{"formula": "Er1 K1 O8 Se2", "sg": "P3̄", "xc": "r²SCAN", "nearest neighbours (Se–O) [Å]": 1.61, "nearest neighbours (Er–O) [Å]": 2.21, "nearest neighbours (K–O) [Å]": 3.09}
{"formula": "HfTaCu", "sg": "P4/nmm", "xc": "r²SCAN", "nearest neighbours (Cu–Cu) [Å]": 2.67, "nearest neighbours (Hf–Cu) [Å]": 2.73, "nearest neighbours (Ta–Ta) [Å]": 2.80}
{"formula": "Cr1 Li4 O6 Rh1", "sg": "P1", "xc": "r2SCAN+U", "nearest neighbours (Cr–O) [Å]": 1.86, "nearest neighbours (Rh–O) [Å]": 1.95, "nearest neighbours (Li–O) [Å]": 2.02}
{"formula": "As2 Ca2 Cu1 Ni1", "sg": "P6̄m2", "xc": "r²SCAN", "nearest neighbours (Cu–As) [Å]": 2.34, "nearest neighbours (Ni–As) [Å]": 2.34, "nearest neighbours (Ca–Ni) [Å]": 3.10}
{"formula": "Ag4 Sc1", "sg": "I4/m", "xc": "r²SCAN", "nearest neighbours (Ag–Ag) [Å]": 2.91, "nearest neighbours (Sc–Ag) [Å]": 2.92}
{"formula": "ordered Na₁.₅Li₀.₅MnO₃", "sg": "C2/m", "xc": "r2SCAN+U", "nearest neighbours (Mn–O) [Å]": 1.92, "nearest neighbours (Li–O) [Å]": 2.09, "nearest neighbours (Na–O) [Å]": 2.24}
{"formula": "F6 Fr2 Np1", "sg": "P3̄m1", "xc": "r2SCAN+U", "nearest neighbours (Np–F) [Å]": 2.17, "nearest neighbours (Fr–F) [Å]": 3.14}
{"formula": "selenious anhydride (SeO₂)", "sg": "P2₁2₁2₁", "xc": "r2SCAN+rVV10", "nearest neighbours (Se–O) [Å]": 1.62}
{"formula": "Nb3 Ru1 V8", "sg": "R3m", "xc": "r²SCAN", "nearest neighbours (V–V) [Å]": 2.45, "nearest neighbours (Nb–V) [Å]": 2.88, "nearest neighbours (V–Ru) [Å]": 2.89}
{"formula": "V4Co5As5", "sg": "I-4", "xc": "r²SCAN", "nearest neighbours (V–Co) [Å]": 2.28, "nearest neighbours (Co–As) [Å]": 2.31}
{"formula": "Ca2 Cu2 Ga1 La1 O7", "sg": "P1", "xc": "r2SCAN+U", "nearest neighbours (Ga–O) [Å]": 1.79, "nearest neighbours (Cu–O) [Å]": 1.92, "nearest neighbours (Ca–O) [Å]": 2.28, "nearest neighbours (La–O) [Å]": 2.41}
{"formula": "P2 Te1 Y4", "sg": "R3̄m", "xc": "r2SCAN+rVV10", "nearest neighbours (Y–P) [Å]": 2.77, "nearest neighbours (Y–Te) [Å]": 3.10}
{"formula": "Ni2RhSb", "sg": "P4/mmm", "xc": "r²SCAN", "nearest neighbours (Ni–Rh) [Å]": 2.67, "nearest neighbours (Ni–Sb) [Å]": 2.67}
{"formula": "La4MgRh", "sg": "F-43m", "xc": "r²SCAN", "nearest neighbours (La–Rh) [Å]": 2.95, "nearest neighbours (Mg–Mg) [Å]": 3.17, "nearest neighbours (La–Mg) [Å]": 3.51}
{"formula": "F2 Ho2 O1 Se1", "sg": "P6₃/m", "xc": "r²SCAN", "nearest neighbours (Ho–O) [Å]": 2.23, "nearest neighbours (Ho–F) [Å]": 2.32, "nearest neighbours (Ho–Se) [Å]": 2.99}
{"formula": "Mn1 Ni1 Si1", "sg": "P6̄2m", "xc": "r²SCAN", "nearest neighbours (Ni–Si) [Å]": 2.27, "nearest neighbours (Mn–Si) [Å]": 2.49}